DFT results

When the band of the C-H stretch of CH3 bonded to N (2 modes per cell) at the reacting site after the step O-HfCl3* + Me2NNH2 → O-HfCl2(NHNMe2)* + HCl (earlier: HfCl4 binds at O-H and loses Cl as HCl) on hydroxylated α-cristobalite SiO2(101) (single silanols, 4.9 OH/nm²) (cell covering 1.6 square nanometres) is calculated with DFT (PBEsol) (remark: not checked against measurements; the product may have lower forms; rough, from few k-points), the absolute IR intensity A per cell (E ∥ surface, both directions summed) is 9.7 km/mol. When the band of the antisymmetric N-H stretch of NH2 bonded to Hf (the lower in wavenumber of 2 such; one mode per cell) at the reacting site after the step N-HfCl2(NH2)* + NH3 → N-HfCl(NH2)2* + HCl (earlier: HfCl4 binds at N-H and loses Cl as HCl, then NH3 replaces the grafted group's Cl with NH2, releasing HCl) on β-Si3N4(0001) with 6.0 NH2 and 6.0 NH per nm² (1.5 nm² cell) is calculated with r2SCAN+rVV10 (remark: not checked against measurements; the product may have lower forms), the absolute IR intensity A per cell (E-field perpendicular to the surface) is 0.1 km/mol. We ran r2SCAN+rVV10 on the band of the C-H stretch of CH bonded to two C and two Mo (the higher in wavenumber of 2 such; one mode per cell) at the reacting site after the step aniline → NHPh* + H* (aniline dissociates at a bond to H) on adsorbate-free Mo(110) (cell covering 1.1 square nanometres) (remark: not checked against measurements; the product may have lower forms) and found that its absolute IR intensity A per cell (E-field perpendicular to the surface) is 0.4 km/mol. When the band of the O-H stretch of OH bonded to two Al (the higher in wavenumber of 2 such; one mode per cell) on amorphous Al2O3 with 7.2 OH per nm² (1.1 nm² cell) is calculated with r2SCAN+rVV10 (remark: not checked against measurements; one small patch, and a learned potential made the glass), the absolute IR intensity A per cell (E-field perpendicular to the surface) is 28 km/mol. When the band of the scissor of SiH2 bonded to C and Ge (one mode per cell) at the reacting site after the step SiH3CH3(g) → SiH2CH3* + H* (at two bonded surface atoms (bare Ge and bare Ge)) on otherwise H-terminated Ge(110) (cell covering 1.4 square nanometres) is calculated with r2SCAN+rVV10 (remark: not checked against measurements; the product may have lower forms), the absolute IR intensity A per cell (E-field perpendicular to the surface) is 0.6 km/mol. When the band of the twist of GeH2 bonded to two Ge (one mode per cell) at the reacting site after the step Ge2H6(g) → Ge2H5* + H* (at the two atoms of one dimer (bare Si and bare Ge)) on Si (001) (2×1 phase, H-capped elsewhere) (cell covering 2.4 square nanometres) is calculated with r2SCAN+rVV10 (remark: not checked against measurements; the product may have lower forms), the absolute IR intensity A per cell (E-field perpendicular to the surface) is 11 km/mol. We ran DFT (PBEsol) on the band of the bend of OH bonded to two Zn (mixed with the Mo-O stretch of O bonded to Ga and Mo; one mode per cell) at the reacting site before the step O-H* + O-MoO2Cl* → (O)2MoO2* + HCl (earlier: MoO2Cl2 binds at O-H and loses Cl as HCl) on amorphous InGaZnO4 with 6.9 OH per nm² (1.2 nm² cell) (remark: not checked against measurements; one small patch, and a learned potential made the glass; rough, from few k-points) and found that its absolute IR intensity A per cell (E ∥ surface, both directions summed) is 400 km/mol. When the band of the antisymmetric deformation of CH3 bonded to N (mixed with the umbrella of CH3 bonded to N; the higher in wavenumber of 2 such; 16 modes per cell) at the reacting site after the step Hf(NMe2)4 → Hf(NMe2)3* + NMe2* on adsorbate-free Ir(111) (cell covering 1.0 square nanometres) is calculated with rev-vdW-DF2 (remark: not checked against measurements; the product may have lower forms), the absolute IR intensity A per cell (E-field perpendicular to the surface) is 11 km/mol. We ran rev-vdW-DF2 on the band of the bend of NH bonded to three Al (the higher in wavenumber of 2 such; one mode per cell) at the reacting site after the step N-H* + MoO2Cl2 → N-MoO2Cl* + HCl on AlN(10-10), with one NH2 on each top Al and one H on each top N (0.9 nm² cell) (remark: not checked against measurements; the product may have lower forms) and found that its absolute IR intensity A per cell (E-field perpendicular to the surface) is 1.9 km/mol. When the band of the Si-C stretch of CH3 bonded to Si (the lower in wavenumber of 2 such; one mode per cell) at the reacting site after the step SiMe3* → SiMe2* + Me* (earlier: SiMe3(NMe2) dissociates at its bond to NMe2) on adsorbate-free Ru(0001) (cell covering 1.0 square nanometres) is calculated with DFT (PBEsol) (remark: not checked against measurements; the product may have lower forms), the absolute IR intensity A per cell (E-field perpendicular to the surface) is 0.2 km/mol. When the band of the Mo-O stretch of O bonded to Mo (one mode per cell) at the reacting site after the step MoO2Cl2 → MoO2Cl* + Cl* on bare anatase TiO2(101) surface (cell covering 1.2 square nanometres) is calculated with DFT (PBEsol) (remark: not checked against measurements; the product may have lower forms), the absolute IR intensity A per cell (E-field perpendicular to the surface) is 50 km/mol. When the band of the antisymmetric Hf-O stretch of O bonded to three Hf and Ti (mixed with the Hf-O stretch of O bonded to Hf and Ti; Ti-O stretch of O bonded to three Hf and Ti; one mode per cell) at the reacting site after the step O-H* + TiCl4 → O-TiCl3* + HCl on hydroxylated (-111) surface of monoclinic HfO2 with 2.3 terminal OH/nm² and 2.3 bridging OH/nm² (cell covering 1.3 square nanometres) is calculated with DFT (PBEsol) (remark: not checked against measurements; the product may have lower forms; less sure, as it couples to atoms that were held; rough, from few k-points), the absolute IR intensity A per cell (E ∥ surface, both directions summed) is 210 km/mol.